bare TiN(100), bis(ethylcyclopentadienyl)ruthenium adsorbed on a full inhibitor layer of butyltrihydroxysilane (bound by Si(nBu)(OH)3 → SiC4H11O3* + ½ H2; 5.6 per nm²), less one molecule per cell,, 1.78 nm² cell
functional: optB88-vdW//r2SCAN+rVV10
remark: not checked against measurements
molecular adsorption energy, E(surface + molecule) − E(surface) − E(molecule): -0.86 eV

ionizing collision of an electron with a free COCl2 molecule producing CCl2 + O⁺ + 2e
functional: B2GP-PLYP-D3(BJ)//ωB97X-D3(BJ)
remark: not checked against measurements
minimum energy thermochemically required for the reaction at 0 K: 20.83 eV

gas-phase DEA reaction As(O)H2 + e⁻ → As(O)H + H⁻
functional: CCSD(T)//ωB97X-D3(BJ)
remark: not checked against measurements
minimum energy thermochemically required for the reaction at 0 K: 0.81 eV

freestanding (100) film of orthorhombic TiO2 (brookite, space group Pbca) with a thickness of 6 cation layers, indexed with a = 9.2 Å, b = 5.4 Å, c = 5.1 Å, coverage of 1 HF per 28 Å² on each surface
functional: r2SCAN+rVV10
remark: not checked against measurements; sensitive to the arrangement of H
magnitude of the vacuum potential step across the slab: 0.00 eV
ionization potential change ΔI compared with the bare slab (bulk valence band top to vacuum level, both faces averaged): 0.17 eV

amorphous InGaZnO_x (In/Ga/Zn molar ratio 2/1/3), In atom (with a share of the trapped electrons; neighbours O at 2.20, 2.28 and 2.34 Å; nearest metal Ga at 3.21 Å; 1.92 Å from the defect) at an O vacancy (charge 0; the missing O was bonded to 2 In, 1 Ga and 1 Zn; nearest metals In at 1.9 Å, In at 2.2 Å, Ga at 2.4 Å, Zn at 3.0 Å and Zn at 3.4 Å)
functional: LAK ΔSCF on r2SCAN geometries
remark: not checked against measurements; a learned potential made the glass; includes a lasting rearrangement of the glass
In 3d BE shift vs. mean In BE of the defect-free film: -0.40 eV

reaction [WO2F(OH)(H2O)2](aq) ⇌ [WO2F(OH)2(H2O)]⁻(aq) + H⁺(aq)
functional: DLPNO-CCSD(T)/CBS//B3LYP-D4 plus ωB97M-V/SMD solvation with no outer waters and a literature proton hydration energy
remark: the same calculation in ωB97M-V/SMD missed its lab check; the method's mean absolute error on like measurements is 4.4 log units
acid ionization constant (pK_a) at 25 °C: 4.2

transition state of the gas-phase oxidative addition Ir(acac)(CO)2 + Si2H6 → Ir(SiH3)2(acac)(CO)2, singlet path; acac: acetylacetonate
functional: ωB97X-D3(BJ)
breaking-bond distance r(Si–Si): 2.45 angstrom
breaking-bond Si-Si bond order (Mayer): 0.85
Ir-Si distance (shorter forming bond): 2.60 Å
Ir-Si Mayer bond order (shorter forming bond): 0.35
Ir-Si distance (longer forming bond): 2.86 Å
Ir-Si Mayer bond order (longer forming bond): 0.17

Ge(100)-(2×1), with one H on each dimer atom, reaction Ge-H* + GeH4 → Ge-GeH3* + H2, 1.28 nm² cell, gas at 10 Pa
functional: transition-state theory on ωB97M-V//r2SCAN+rVV10
remark: r2SCAN+rVV10 missed its lab check on sticking probabilities; other bonds change too
kB T² d ln k/dT for the reaction from the adsorbed state at 250 °C: 2.27 eV
log10[k(250 °C)/s⁻¹] for the adsorbed precursor state reacting: -9.8
lg(k_rev/s⁻¹), T = 250 °C: -14.2
log10 of the reaction probability per surface collision at 250 °C: -22.2

CH2C(O)CHC(CH2)O* on I-precovered Rh(111), 3.0 I nm⁻², A = 1.01 nm²
functional: RPBE//rev-vdW-DF2
remark: the same calculation in rev-vdW-DF2 missed its lab check on clean surfaces
formation energy (gas-phase references: CH4, H2O, H2): 7.75 eV
coverage-induced change in adsorption energy from the clean surface (positive if weaker): 0.62 eV

one Ca atom on free-standing pristine monolayer 1H-TaS2, at the transition state for passing through
functional: rev-vdW-DF2
E_def of the sheet: 5.96 eV

Al-terminated Al3Ta(110) slab with one Sb atom substituted for Al in its uppermost atomic plane
functional: rev-vdW-DF2
perpendicular height of antimony measured from the outermost atoms of the clean surface: 0.48 angstrom
Sb displacement from the ideal lattice site: 0.48 angstrom
d_min(Sb–Al): 2.83 angstrom
d_min(Sb–Ta): 3.10 angstrom
Bader effective charge of Sb: -0.89 e
maximal displacement magnitude among host atoms: 0.08 angstrom

silicon (100)-(2×1) with a single chlorine on each dimer atom, etch step (*Si)2(*SiCl)SiCl + HCl(g) → (*Si)2SiCl2 + *SiHCl (HCl breaking the Si-Si dimer bond), cell area 1.18 nm²
functional: transition-state theory on ωB97M-V//r2SCAN+rVV10 with a CCSD(T) cluster correction
remark: r2SCAN+rVV10 missed its lab check on barriers; a lower path may exist
log10(rate/s⁻¹) per free site, from the gas at 1 Torr and 25 °C: -27.3
log10(rate/s⁻¹) per free site, from the gas at 1 Torr and 250 °C: -14.5
log10(rate/s⁻¹) per free site, from the gas at 1 Torr and 600 °C: -7.6
log10 of the rate constant (s⁻¹) from the adsorbed state at 25 °C: -21.1